Calculated properties

| Formula | Symmetry | Case | Functional | Remark | Result |
|---|---|---|---|---|---|
| hydrogen interstitial close to the amorphous Al$_2$O$_3$/amorphous SiO$_2$ interface | - | host a-SiO$_2$, depth from interface 1: 5.1 Å, bonded neighbors: 1 O at q = +1, 1 Si at q = -1 | r2SCAN meta-GGA | one site in one model; its depth differs with its charge; the same calculation in HSE06 missed its lab check | effective correlation energy U (negative for negative-U behavior), charge state 0 -2.51 eV |
| the reaction SiC* → C* + Si* on Al/Sc-terminated Al3Sc(111) | - | - | RPBE//rev-vdW-DF2 | - | energy barrier for the surface reaction from the adsorbed initial state 0.78 eV |
| Ir(111), with a quarter layer of O in fcc hollows (2×2) | - | surface Ir atom (bonded to 9 Ir, and to O of the adsorbate; 1.2 Å below the adsorbate-free surface's top heavy atom) beside intact adsorbed HCOOH, coverage 0.98 per nm² | r²SCAN on r²SCAN+rVV10 geometries | - | Ir Bader charge (ground state) 0.16 e; Bader charge on core-ionised Ir, counting the hole's positive charge -0.01 e |
| neutral B atom interacting with a neutral Ne atom in vacuum | - | b = 0 trajectory on the lowest electronic state found, as a function of relative translational energy | scalar-relativistic LDA | not checked against measurements | apsis of the collision at 1 eV 1.589 Å; apsis of the collision at 3 eV 1.269 Å; apsis of the collision at 10 eV 0.985 Å; apsis of the collision at 30 eV 0.779 Å; apsis of the collision at 100 eV 0.575 Å; apsis of the collision at 300 eV 0.3987 Å |
| Al(CH3CH(CH2)CH3)(Me-amd) adsorbed on Al-terminated θ-CuAl2(001) | - | Me-amd: N,N'-dimethylacetamidinate | rev-vdW-DF2 | - | maximum Al-N bond length within the adsorbate 1.99 Å; maximum C-N bond length within the adsorbate 1.53 Å |
| ZrO$_2$/SiO$_2$/Si(001) | - | Zr atom (bonded to 7 O at 1.96 to 2.41 Å; 0.3 Å into the amorphous SiO2 from the SiO2/ZrO2 interface nearest the channel's lower face) in a stack | PBEsol ΔSCF on HSE06 geometries | atoms' shifts narrowly missed their lab check; one small model of the interface; a final state kept from drawing electrons into an empty level; includes this model's interface dipole | zirconium 3d binding energy minus its average over the interior of the amorphous ZrO$_2$ layer 0.14 eV; Zr 3d XPS shift (initial-state part, referenced to the average peak position inside the amorphous ZrO$_2$ film) -0.06 eV; final-state term of ΔE$_B$(Zr 3d) relative to the mean line inside the a-ZrO$_2$ 0.20 eV |
| gaseous hexafluorobutadiene (C4F6) | - | F atom (bonded to C; F-C 1.35 Å; one of 2 alike), isolated molecule | HSE06 ΔSCF on r²SCAN+rVV10 geometries | - | fluorine 1s ionisation energy referred to the vacuum level and calibrated against one measured line 693.76 eV; F 1s binding energy shift relative to F bonded to H in gas-phase HF -0.55 eV |
| potassium copper telluride (K$_2$Cu$_5$Te$_5$) | Cmcm, orthorhombic | r2SCAN-relaxed structure, a < b < c | r²SCAN+SOC + Boltzmann transport with a constant mean free path | the same calculation in r2SCAN missed its lab check; without dispersion, so weakly bound layers or chains may lie too far apart; a component's sign depends on the scattering that is assumed; may not be converged; so anisotropic that a polycrystal's value can lie far from the mean; numerically unsure, as it hardly conducts in one direction | weak-field ordinary Hall coefficient at 295 K with the magnetic field along the a axis -540 ×10⁻¹⁰ m³/C; weak-field ordinary Hall coefficient at 295 K with the magnetic field along the b axis 31.2 ×10⁻¹⁰ m³/C; initial slope dρ_H/dB of the ordinary Hall resistivity at 295 K for B ∥ c (negative if electron-like) 16.5 ×10⁻¹⁰ m³/C; ordinary Hall coefficient R$_0$ in the weak-field limit at 295 K, averaged over directions (negative for electron-like carriers) -164 ×10⁻¹⁰ m³/C |
| TiAl3 | I4/mmm | W on Ti's site | r2SCAN meta-GGA | - | net Bader charge of tungsten -3.14 e; magnetic moment on the W atom 0.0 μB; defect relaxation volume -4.8 Å3; closest W-Al contact 2.69 Å |
| unsupported (110) nanosheet comprising 8 cationic layers of orthorhombic Pca21-ZrO$_2$ | - | polar axis along c, 3 O per surface replaced by 2 F each, per 37 Å² cell | r²SCAN+rVV10 | not checked against measurements; it may have no barrier to the lower form; only metastable | relative change in interlayer spacing from the bulk value for cation layers 7 and 8 (layer 1 at the face with the higher vacuum level) 4.5 % |
| Cr on Mo's site in free-standing monolayer 2H-MoS2 | - | - | dielectric-dependent range-separated hybrid r²SCAN | such values missed their lab check | (0/+1) charge transition level above the VBM 0.12 eV; donor ionization energy (0/+1) 2.63 eV; absolute (+1/0) transition level (vacuum level = 0) -6.54 eV; acceptor ionization energy (-1/0) 2.15 eV; (-1/0) charge transition level below the CBM 0.60 eV; absolute (0/-1) transition level (vacuum level = 0) -4.51 eV |
| the reaction Ru(Me-amd)2(CO)2* → Ru(CH3NC(CH3)NCH2)(Me-amd)(CO)2* + H* on Ru(0001) precovered with 10.1 H per nm² | - | 1.59 nm² cell, Me-amd: N,N'-dimethylacetamidinate | optB88-vdW//rev-vdW-DF2 | the same calculation in rev-vdW-DF2 missed its lab check on clean surfaces' barriers; the search may have missed a lower arrangement of the layer; any barrier to entering the layer is left out | transition-state level on the energy profile, with the gas-phase reactant as zero -1.99 eV |
| an isolated pair of neutral Ga and Br atoms | - | lowest electronic state found | scalar-relativistic r²SCAN | - | E$_{HOMO}$ at R = 0.25 Å -2.49 eV; E$_{HOMO}$ at R = 0.3 Å -2.84 eV; E$_{HOMO}$ at R = 0.35 Å -3.72 eV; E$_{HOMO}$ at R = 0.4 Å -5.50 eV; E$_{HOMO}$ at R = 0.45 Å -4.02 eV; E$_{HOMO}$ at R = 0.5 Å -3.35 eV |
| hafnium diantimonide (HfSb$_2$) | P4/nmm, tetragonal | geometry optimized at the r²SCAN level | r²SCAN+SOC | - | Sharvin conductance per unit area through the (001) plane 0.175 ×10¹⁵ S/m²; Sharvin conductance per unit area through the (100) plane 0.448 ×10¹⁵ S/m²; Sharvin conductance per unit area through the (110) plane 0.407 ×10¹⁵ S/m²; Sharvin conductance per unit area through the (101) plane 0.409 ×10¹⁵ S/m²; Sharvin conductance per unit area through the (111) plane 0.391 ×10¹⁵ S/m² |
| amorphous InGaZnO4 with 6.9 OH per nm² | - | surface O atom (bonded to H and Ga, and to Zr of the adsorbate; donating an H bond to O; 1.1 Å below the adsorbate-free surface's top heavy atom) beside intact adsorbed ZrCp(NMe2)3, coverage 0.86 per nm² | r²SCAN ΔSCF on r²SCAN+rVV10 geometries | its lab check passed, but had no case like this; one small patch, and a learned potential made the glass; the surface is metastable, as it has a lower form; at best metastable, as a reacted form is lower | O 1s binding energy (referenced to the vacuum level of the adsorbate-free surface, calibrated to one measured line) 536.34 eV; O 1s relative binding energy (substrate line set to zero) 1.80 eV; initial-state part of BE(O 1s) − BE(substrate O 1s) 0.81 eV; final-state component of the O 1s CLS (referenced to the substrate line) 0.99 eV |
| α-PbO$_2$-type TiO$_2$ with 2 Sc and 1 W both substituting for Ti per 8 formula units | - | most stable configuration found, fully relaxed cell, P1 symmetry | HSE06 on r²SCAN+rVV10 geometries | not checked against measurements; the α-PbO2-type cell's phonons weren't tested | calculated E$_g$ 4.2 eV |